Calculated properties

At the MACE-MPA-0 (machine-learned potential) level, FeCo3Ni3 (#176) shows a K0 of 198 GPa.
According to PET-OMat-S (machine-learned potential), Ga3PAs2 (Pm) has a K0 of 64 GPa.
According to MACE-MPA-0 (machine-learned potential), Rh2In2Sn (#127) has a K0 of 106 GPa.
According to PBEsol, EuAgCuGe2 (#22) has a K0 of 87 GPa.
According to PBEsol, ScPd6Pb2 (#189) has a K0 of 132 GPa.
At the PBEsol level, Zr3Mn3Ir3SiGe2 (#44) shows a K0 of 222 GPa.
At the PET-OMat-S (machine-learned potential) level, MgScZr (I4mm) shows a K0 of 54 GPa.
According to SevenNet-0 (machine-learned potential), IrPdZnSn (#119) has a K0 of 156 GPa.